Simulation summary

formula & symmetry & functional & result \\
\hline
NbW$_6$Mo$_5$ & Immm & r2SCAN & closest W–Mo contact distance 2.72 Å; closest Nb–W contact distance 2.75 Å \\
K$_4$NaPa$_3$Se$_8$ & R$\bar{3}$m & r2SCAN+rVV10 & closest Pa–Se contact distance 2.88 Å; closest Na–Se contact distance 3.00 Å; closest K–Se contact distance 3.22 Å \\
Y$_5$NS$_5$ & C2/m & r2SCAN & closest Y–N contact distance 2.47 Å; closest Y–S contact distance 2.64 Å \\
RbK₃As₂O₅ & Cm, no. 8 & r2SCAN & closest As–O contact distance 1.73 Å; closest K–O contact distance 2.60 Å; closest Rb–O contact distance 2.88 Å \\
BaAu$_2$In$_3$ & C2/m & r2SCAN & closest Au–In contact distance 2.74 Å; closest Ba–Au contact distance 3.46 Å \\
La2NiPd3Ga4 & P-4m2 & r2SCAN & closest Ni–Ga contact distance 2.47 Å; closest Pd–Ga contact distance 2.47 Å; closest La–Ni contact distance 3.26 Å \\
ErTl$_3$ & Pm$\bar{3}$m & r2SCAN & closest Er–Tl contact distance 3.33 Å \\
Cs$_5$NaBr$_6$ & C2/m & r2SCAN+rVV10 & closest Na–Br contact distance 3.15 Å; closest Cs–Br contact distance 3.52 Å \\
Sc$_2$ZnIn & Fm$\bar{3}$m & r2SCAN & closest Sc–In contact distance 2.99 Å; closest Sc–Zn contact distance 2.99 Å \\
BaCdSbH & P4/nmm & r2SCAN+rVV10 & closest Ba–H contact distance 2.66 Å; closest Cd–Sb contact distance 2.94 Å \\
La$_4$Bi$_2$PTe & P2/m & r2SCAN+rVV10 & closest La–P contact distance 3.09 Å; closest La–Bi contact distance 3.21 Å; closest La–Te contact distance 3.23 Å \\
Y$_4$ScCu$_5$ & P4/mmm & r2SCAN & closest Sc–Cu contact distance 2.81 Å; closest Y–Cu contact distance 2.98 Å \\